DFT results

Ho2Fe3Al (R-3m), (01-15) surface
functional: r2SCAN
surface energy: 1.56 J/m2